DFT results

Task: estimate the DFT-HSE06 result for tetragonal NiK2H4 (I4/mmm, no. 139) (remark: doubtful: it includes the strain energy of another functional's geometry).
Answer: ΔHf -0.12 eV/atom

Q: What does DFT-HSE06 give for trigonal Hf5Ta4 (P-3m1, no. 164)?
A: The ΔHf is 0.20 eV/atom.

Task: estimate the rev-vdW-DF2 result for trigonal Ta2Sn2PtS10 (P-3m1, no. 164).
Answer: ΔHf -0.73 eV/atom

Q: What does optPBE-vdW give for orthorhombic Ru7Ni2 (Immm, no. 71) (remark: doubtful: it includes the strain energy of another functional's geometry)?
A: The ΔHf is 0.12 eV/atom.

Task: estimate the DFT-HSE06 result for rhombohedral InPd4Mn2P (R-3m, no. 166) (remark: doubtful: it includes the strain energy of another functional's geometry).
Answer: ΔHf -0.62 eV/atom

Q: What does DFT-PBEsol give for orthorhombic PbSnAg2Te4 (Fmm2, no. 42)?
A: The ΔHf is -0.08 eV/atom.

Q: What does DFT-r2SCAN give for SrCaSi4O10 (P1)?
A: The ΔHf is -3.12 eV/atom.

Task: estimate the DFT-PBEsol result for monoclinic NbVO4 (P21/m, no. 11).
Answer: ΔHf -2.49 eV/atom

Task: estimate the DFT-r2SCAN result for hexagonal Rh6NdGe4 (P-6m2, no. 187).
Answer: ΔHf -0.79 eV/atom

Task: estimate the revTPSS result for trigonal Ti6SiC2F6 (P-31m, no. 162) (remark: doubtful: it includes the strain energy of another functional's geometry).
Answer: ΔHf -1.98 eV/atom

Task: estimate the r2SCAN+rVV10 result for trigonal W2ZrS4Se2 (P-3m1, no. 164).
Answer: ΔHf -0.88 eV/atom

Task: estimate the MACE-MPA-0 (machine-learned potential) result for tetragonal Pd6NiZn (P4/mmm, no. 123).
Answer: ΔHf -0.14 eV/atom

Q: What does DFT (LDA) give for hexagonal Ir6WNb (P-6m2, no. 187) (remark: doubtful: it includes the strain energy of another functional's geometry)?
A: The ΔHf is -0.49 eV/atom.

Task: estimate the MACE-MPA-0 (machine-learned potential) result for tetragonal Al2CoFe (I41/amd, no. 141).
Answer: ΔHf -0.48 eV/atom

Task: estimate the PBEsol+D3(BJ) result for tetragonal CdLi2SiTe4 (I-42m, no. 121).
Answer: ΔHf -0.40 eV/atom

Task: estimate the PET-OMat-S (machine-learned potential) result for triclinic SbS3 (P-1, no. 2) (remark: doubtful: it includes the strain energy of another functional's geometry).
Answer: ΔHf -0.03 eV/atom

Task: estimate the PET-MAD-S 1.6 (machine-learned potential) result for Pb2ZnSnTe4 (P4/mmm).
Answer: ΔHf -0.33 eV/atom

Q: What does SevenNet-l3i5 (machine-learned potential) give for tetragonal GaPt6Sc (P4/mmm, no. 123)?
A: The ΔHf is -0.75 eV/atom.

Task: estimate the DFT-HSE06 result for trigonal V2Ta3CN4 (P3m1, no. 156).
Answer: ΔHf -1.03 eV/atom

Task: estimate the DFT-r2SCAN result for LuAgOSe (P4/nmm).
Answer: ΔHf -2.10 eV/atom

Task: estimate the DFT-r2SCAN result for monoclinic InAl7As7Bi (Cm, no. 8).
Answer: ΔHf -0.51 eV/atom

Task: estimate the DFT-PBEsol result for monoclinic Hg2Mn3MgTe6 (C2, no. 5).
Answer: ΔHf -0.12 eV/atom

Measurements on Bi2Te3 (R-3m) find a formation enthalpy of -77.4 kJ/mol, or -0.16 eV/atom (298 K).
Task: estimate the r2SCAN+rVV10 result for rhombohedral Bi2Te3 (R-3c, no. 167) (remark: doubtful: it includes the strain energy of another functional's geometry).
Answer: ΔHf -0.15 eV/atom

Task: estimate the DFT-HSE06 result for tetragonal Mo5Ta2 (I4/mmm, no. 139).
Answer: ΔHf -0.17 eV/atom

Task: estimate the r2SCAN+rVV10 result for trigonal MnN2S2 (P-3m1, no. 164).
Answer: ΔHf -0.52 eV/atom

Task: estimate the DFT-PBEsol result for ZnTlGaSe2Te2 (C2).
Answer: ΔHf -0.33 eV/atom

Q: What does DFT-PBEsol give for tetragonal Ni3GeTe4 (I-42m, no. 121)?
A: The ΔHf is -0.07 eV/atom.

Task: estimate the SevenNet-l3i5 (machine-learned potential) result for cubic Tl12Fe (Im-3, no. 204).
Answer: ΔHf 0.16 eV/atom

Q: What does DFT-HSE06 give for tetragonal CuPdZr2 (P4/mmm, no. 123) (remark: doubtful: it includes the strain energy of another functional's geometry)?
A: The ΔHf is -0.38 eV/atom.

Task: estimate the DFT-PBEsol result for rhombohedral VLi3S3Te (R3m, no. 160).
Answer: ΔHf -0.96 eV/atom

Q: What does PET-MAD-S 1.6+D3(BJ) (machine-learned potential) give for trigonal TiFr2H6 (P-3m1, no. 164)?
A: The ΔHf is -0.08 eV/atom.

Q: What does LAK give for rhombohedral In4AgI5 (R-3m, no. 166) (remark: doubtful: it includes the strain energy of another functional's geometry)?
A: The ΔHf is -0.72 eV/atom.